Simulation summary

When an O atom (bonded to 2 In and 1 Ga; 2.94 Å from the defect) at an O vacancy (charge 0; the missing O was bonded to 1 In and 2 Ga; nearest metals Ga at 1.7 Å, In at 2.0 Å, Ga at 2.1 Å, Ga at 3.0 Å and Zn at 3.3 Å) in InGaZnO₄ quenched into the amorphous state at 270 K ps⁻¹ is calculated with HSE06 on r²SCAN geometries (remark: such values missed their lab check; a learned potential made the glass), the C_Q (e²qQ/h) of ¹⁷O is 4.25 MHz. When an O atom (bonded to 2 In, 1 Ga and 1 Zn; 3.27 Å from the defect) at an O vacancy (charge 0; the missing O was bonded to 1 In, 1 Ga and 1 Zn; nearest metals Ga at 1.4 Å, Zn at 2.0 Å, In at 2.0 Å, In at 3.3 Å and Zn at 3.4 Å) in amorphous In-Ga-Zn-O (In:Ga:Zn = 2:3:1) is calculated with DFT-r2SCAN (remark: such values missed their lab check; a learned potential made the glass), the C_Q (e²qQ/h) of ¹⁷O is -3.29 MHz and the η_Q is 0.39. When an O atom (bonded to 2 Ga and 1 Zn; 3.63 Å from the defect) at an O vacancy (charge +2; the missing O was bonded to 2 Ga and 2 Zn; nearest metals Ga at 2.1 Å, Zn at 2.4 Å, Zn at 2.8 Å, Ga at 3.0 Å and Zn at 3.4 Å) in gallium zinc oxide (amorphous, 1 Ga per 2 Zn) is calculated with HSE06 on r²SCAN geometries (remark: such values missed their lab check; a learned potential made the glass; includes a lasting rearrangement of the glass), the C_Q (e²qQ/h) of ¹⁷O is 4.28 MHz. When an O atom (bonded to 2 In and 2 Zn; 2.44 Å from the defect) at interstitial H (charge -1; as H on metal; nearest metals Zn at 1.7 Å, In at 1.7 Å, Zn at 2.5 Å, In at 3.1 Å and In at 3.3 Å) in amorphous In-Ga-Zn-O (In:Ga:Zn = 5:1:3) is calculated with HSE06 on r²SCAN geometries (remark: such values missed their lab check; a learned potential made the glass; usually not the lowest form at this charge), the C_Q (e²qQ/h) of ¹⁷O is 2.66 MHz. We ran HSE06 on r²SCAN geometries on an O atom (bonded to 3 In; 3.33 Å from the defect) at an O vacancy (charge +2; the missing O was bonded to 1 In, 1 Ga and 2 Zn; nearest metals Zn at 2.4 Å, In at 2.4 Å, Zn at 2.6 Å, Ga at 2.8 Å and Ga at 3.6 Å) in amorphous In-Ga-Zn-O (In:Ga:Zn = 1:1:2) (remark: such values missed their lab check; a learned potential made the glass; includes a lasting rearrangement of the glass) and found that its C_Q (e²qQ/h) of ¹⁷O is 3.47 MHz. When an O atom (bonded to 2 Ga and 2 Zn at 1.89 to 2.15 Å) in amorphous In-Ga-Zn-O (In:Ga:Zn = 1:3:6) (no defects, quench #2) is calculated with LAK on r²SCAN geometries (remark: such values missed their lab check; a learned potential made the glass), the C_Q (e²qQ/h) of ¹⁷O is 2.74 MHz. When an O atom (bonded to 1 In, 1 Ga and 1 Zn; to 2 In and 1 Ga without the defect; 2.38 Å from the defect) at an O vacancy (charge +2; the missing O was bonded to 3 In and 1 Zn; nearest metals In at 2.1 Å, Zn at 2.1 Å, In at 2.3 Å, In at 2.7 Å and In at 3.3 Å) in amorphous In-Ga-Zn-O (In:Ga:Zn = 2:1:2) is calculated with LAK on r²SCAN geometries (remark: such values missed their lab check; a learned potential made the glass; the sign means little, as η is near 1), the C_Q (e²qQ/h) of ¹⁷O is 4.30 MHz. We ran LAK on r²SCAN geometries on an O atom (bonded to 1 In and 2 Ga; 3.95 Å from the defect) at an O vacancy holding one H (charge -1; as H on metal; the missing O was bonded to 1 Ga and 3 Zn; nearest metals Zn at 1.7 Å, Zn at 1.8 Å, Zn at 2.3 Å, Ga at 2.8 Å and In at 3.5 Å) in amorphous In-Ga-Zn-O (In:Ga:Zn = 1:2:1) (remark: such values missed their lab check; a learned potential made the glass; metals trap two of the electrons, and in HSE06 such forms are almost never as stable as charge +1) and found that its C_Q (e²qQ/h) of ¹⁷O is 5.39 MHz. We ran HSE06 on r²SCAN geometries on an O atom (bonded to 2 In and 1 Ga; 3.55 Å from the defect) at interstitial H (charge -1; as a hydroxyl; nearest metals Zn at 2.5 Å, In at 2.6 Å, In at 2.6 Å, Zn at 2.9 Å and Ga at 3.0 Å) in amorphous In-Ga-Zn-O (In:Ga:Zn = 2:2:1) (remark: such values missed their lab check; a learned potential made the glass; metals trap two of the electrons, and in HSE06 such forms are almost never as stable as charge +1; includes a lasting rearrangement of the glass) and found that its C_Q (e²qQ/h) of ¹⁷O is 5.20 MHz. We ran DFT-r2SCAN on an O atom (bonded to 3 In and 1 Zn; 3.78 Å from the defect) at an O vacancy (charge 0; the missing O was bonded to 3 In; nearest metals In at 1.8 Å, In at 1.9 Å, In at 2.7 Å, Zn at 3.0 Å and Zn at 3.3 Å) in indium zinc oxide (amorphous, 1 In per 1 Zn) (remark: such values missed their lab check; a learned potential made the glass) and found that its C_Q (e²qQ/h) of ¹⁷O is -2.52 MHz and its η_Q is 0.77. When an O atom (bonded to 2 In and 2 Ga; to 1 In and 2 Ga without the defect; 2.58 Å from the defect) at interstitial H (charge -1; as H on metal; nearest metals Ga at 1.8 Å, In at 2.1 Å, Zn at 2.6 Å, Zn at 2.7 Å and In at 3.0 Å) in amorphous In-Ga-Zn-O (In:Ga:Zn = 2:1:1) is calculated with LAK on r²SCAN geometries (remark: such values missed their lab check; a learned potential made the glass; usually not the lowest form at this charge), the C_Q (e²qQ/h) of ¹⁷O is 4.23 MHz. We ran DFT-r2SCAN on an O atom (bonded to 4 In; 3.36 Å from the defect) at an O vacancy (charge +2; the missing O was bonded to 3 In; nearest metals In at 2.5 Å, In at 2.9 Å, In at 3.2 Å, In at 3.6 Å and In at 3.8 Å) in amorphous In₂O₃ (remark: such values missed their lab check; a learned potential made the glass; includes a lasting rearrangement of the glass) and found that its C_Q (e²qQ/h) of ¹⁷O is -2.65 MHz and its η_Q is 0.45.